{"compound": "NaTl-type InNa", "method": "r²SCAN", "resistivity rise at 300 K [% per K]": 0.34, "resistivity at 77 K [μΩ cm]": 6.0, "resistivity of 8nm wire along best of three axes at 300 K [μΩ cm]": 97, "current weighted mean free path at 300 K [nm]": 19, "Drude lifetime at 300 K [fs]": 21, "electronic thermal conductivity by Wiedemann Franz at 300 K [W/(m K)]": 26}
{"compound": "Tl2Li5", "space_group": "R-3m, rhombohedral", "method": "PBEsol with spin–orbit coupling", "resistivity rise at 300 K [% per K]": 0.36, "resistivity at 77 K [μΩ cm]": 4.3, "resistivity of 8nm wire along best of three axes at 300 K [μΩ cm]": 36, "current weighted mean free path at 300 K [nm]": 6.2, "Drude lifetime at 300 K [fs]": 7.8, "electronic thermal conductivity by Wiedemann Franz at 300 K [W/(m K)]": 32}
{"compound": "CuZr2Sb3", "space_group": "P-4m2, tetragonal", "method": "r²SCAN", "resistivity rise at 300 K [% per K]": 0.35, "resistivity at 77 K [μΩ cm]": 7.2, "resistivity of 8nm wire along best of three axes at 300 K [μΩ cm]": 51, "current weighted mean free path at 300 K [nm]": 5.9, "Drude lifetime at 300 K [fs]": 9.7, "electronic thermal conductivity by Wiedemann Franz at 300 K [W/(m K)]": 18}
{"compound": "Ta2HfC3", "space_group": "Immm, orthorhombic", "method": "r²SCAN", "resistivity rise at 300 K [% per K]": 0.42, "resistivity at 77 K [μΩ cm]": 2.6, "resistivity of 8nm wire along best of three axes at 300 K [μΩ cm]": 24, "current weighted mean free path at 300 K [nm]": 5.4, "Drude lifetime at 300 K [fs]": 5.8, "electronic thermal conductivity by Wiedemann Franz at 300 K [W/(m K)]": 40}
{"compound": "rock-salt cadmium(II) telluride", "space_group": "Fm-3m, cubic", "method": "PBEsol with spin–orbit coupling", "resistivity rise at 300 K [% per K]": 0.34, "resistivity at 77 K [μΩ cm]": 22, "resistivity of 8nm wire along best of three axes at 300 K [μΩ cm]": 110, "current weighted mean free path at 300 K [nm]": 2.3, "Drude lifetime at 300 K [fs]": 3.0, "electronic thermal conductivity by Wiedemann Franz at 300 K [W/(m K)]": 7.7}
{"compound": "GaMg23Y6", "space_group": "Fm-3m, cubic", "method": "r²SCAN", "resistivity rise at 300 K [% per K]": 0.36, "resistivity at 77 K [μΩ cm]": 8.3, "current weighted mean free path at 300 K [nm]": 7.1, "Drude lifetime at 300 K [fs]": 16, "electronic thermal conductivity by Wiedemann Franz at 300 K [W/(m K)]": 15, "plasma energy [eV]": 2.5}
{"compound": "Bi2GaHf6", "space_group": "P-62m, hexagonal", "method": "PBEsol with spin–orbit coupling", "resistivity rise at 300 K [% per K]": 0.35, "resistivity at 77 K [μΩ cm]": 10, "resistivity of 8nm wire along best of three axes at 300 K [μΩ cm]": 35, "current weighted mean free path at 300 K [nm]": 8.3, "Drude lifetime at 300 K [fs]": 25, "electronic thermal conductivity by Wiedemann Franz at 300 K [W/(m K)]": 14}
{"compound": "YCuGe", "space_group": "P63/mmc", "method": "r²SCAN", "resistivity rise at 300 K [% per K]": 0.35, "resistivity at 77 K [μΩ cm]": 8.6, "resistivity of 8nm wire along best of three axes at 300 K [μΩ cm]": 70, "current weighted mean free path at 300 K [nm]": 12, "Drude lifetime at 300 K [fs]": 14, "electronic thermal conductivity by Wiedemann Franz at 300 K [W/(m K)]": 15}